Within PBEsol, CrK2O4 (No. 62) is found to have an electronic permittivity of 2.83.

cubic MoAg2O4 was studied in PBE+D3 (remark: D3 may have made this false), where its electronic permittivity equals 5.29.